formula	space group	case	theory	remark	integrated spin density summed over all In sites [electrons]	integrated spin density summed over all Mg sites [electrons]	integrated spin density summed over all P sites [electrons]
cubic indium phosphide	F-43m	(Mg_In + V_P) complex, defect charge +1, electron spin 1/2, point symmetry close to C_3v	PBEsol on HSE06 geometries	this charge is never the stable one	0.64	0.05	0.32